Calculations on MgNbVIr3Sb3 in Cm, monoclinic with r²SCAN with the gap of HSE06, with independent particles yield a film k at 365 nm of 2.55 and a Re(ñ) of the film at 365 nm of 4.06. With r²SCAN, with independent particles, we obtain for UB12 in Fm-3m, cubic a film k at 365 nm of 2.79 and a Re(ñ) of the film at 365 nm of 2.59. Calculations on TiSiSe in P4/nmm, tetragonal with r²SCAN+rVV10, with independent particles yield a film k at 365 nm of 2.50 and a Re(ñ) of the film at 365 nm of 3.24. With r²SCAN with the gap of HSE06, with independent particles, we obtain for Sr3Mg2CdZn3Sb6 in Pnma a film k at 365 nm of 2.81 and a Re(ñ) of the film at 365 nm of 3.46.